First-principles data

We ran harmonic transition-state theory on RPBE//rev-vdW-DF2 on the reaction Ir(C2H5)(CO)3* → Ir(CO)3* + C2H5* on Ir(111) (remark: a ligand is bound by another atom than usual) and found that its base-10 logarithm of the forward reaction rate constant in s⁻¹ at 300 °C is 1.1 and its base-10 logarithm of the forward reaction rate constant in s⁻¹ at 400 °C is 2.7.
We ran HISS on the O-site F dopant in amorphous InGaZnO (In/Ga/Zn = 1/3/6) (at an O site originally bonded to Ga at 1.83 Å, Zn at 2.04 Å, In at 2.13 Å) (remark: a learned potential made the glass; not checked against measurements; one site in one model) and found that its Fermi level, counted upwards from the conduction band minimum, at which the ion takes two electrons and parts into a neutral O vacancy and a distant ion (charge +1) is -0.17 eV.
When a MoSSe homobilayer with atomic sequence S-Mo-Se-Se-Mo-S from the bottom, on the sliding pathway from AbA BcB to AbA CaC (under a vertical pressure of 8 GPa, sites lettered from the bottom, anions in capitals) is calculated with LDA (remark: not checked against measurements), the 2D elastic tensor component C11 of one layer is 135.2 N/m and the 2D elastic tensor component C12 of one layer is 29.4 N/m.
We ran r2SCAN on the bound Ar–vacancy pair, with the vacancy on the Mo site, in cubic Mo3Si (Pm-3n) (Ar next to 10 Mo and 4 Si) and found that its energy quantum of the softest of the three localised argon vibrations with the host held fixed is 26 meV, its Ar vibrational energy ħω (middle of three modes, frozen host lattice) is 26 meV and its highest vibrational mode energy ħω of Ar (host atoms fixed) is 42 meV.
When Sn on Hf's site next to Y on Hf's site in monoclinic HfO2 (P21/c) (charge +1, spin 1, about C1 symmetry, nucleus: Sn with 6 O at 2.00 to 2.13 Å, part of the defect, 4.52 Å from the atom with the most spin) is calculated with HSE06 (remark: the isotropic part lacks core polarization), the A(¹¹⁹Sn) principal value (smallest in magnitude) is 47.7 MHz, the principal ¹¹⁹Sn hyperfine coupling constant of intermediate magnitude is 48.9 MHz and the largest-magnitude principal value of the ¹¹⁹Sn hyperfine tensor is 57.3 MHz.
When an ordered monolayer of the carboxylic acid C7HF5O2 (R-COOH → RCOO* + ½ H2, R = pentafluorophenyl) on clean ruthenium (0001) surface (3.17 molecules per nm², 2 per cell) is calculated with optB88-vdW on rev-vdW-DF2 geometries (remark: not checked against measurements; noisy by about 0.05 eV), the work function of the bare surface is 5.33 eV.
We ran HSE06 on a substitutional tungsten dopant in cubic diamond (C) (charge -1, spin 1/2, about D2d symmetry, nucleus: C with 4 C at 1.54 to 1.56 Å, 2.96 Å from the atom with the most spin, mean of 4 alike) and found that its smallest-magnitude principal value of the ¹³C hyperfine tensor is 1.85 MHz, its A(¹³C) principal value (second largest in magnitude) is 2.00 MHz, its largest-magnitude principal value of the ¹³C hyperfine tensor is 4.10 MHz and its part of the ¹³C hyperfine constant a_iso due to core-electron spin polarization is 0.22 MHz.
When a complex of an iron substitutional on gallium and a magnesium substitutional on gallium in GaN (charge 0, Cs symmetry) is calculated with HSE06 at r2SCAN's lattice, the interatomic distance d_Mg–N from the defect Mg, averaged over 3 adjacent N atoms is 2.028 Å.